YScNi2 in Amm2, No. 38 by r²SCAN → net magnetization 0.0 μ_B/atom
Sr5Si2BrF in I4/mcm by r²SCAN → net magnetization 0.0 μ_B/atom
mikasaite (Fe2(SO4)3) by r²SCAN → net magnetization 0.0 μ_B/atom
Li8TlBi2InO12 in P2, No. 3 by r²SCAN → net magnetization 0.0 μ_B/atom
MnNiSi in Pnma, No. 62 by r²SCAN → net magnetization 1.0 μ_B/atom [observed: saturation moment per atom 0.837 μB (orthorhombic Co2P type, powder, Faraday method)]
Pt5Hg4Bi4 in R-3m, No. 166 by r²SCAN → net magnetization 0.0 μ_B/atom
Zr4TiGe3 in I4/mcm, No. 140 by r²SCAN → net magnetization 0.0 μ_B/atom
CoIr3 in I4/mmm, No. 139 by r²SCAN → net magnetization 0.7 μ_B/atom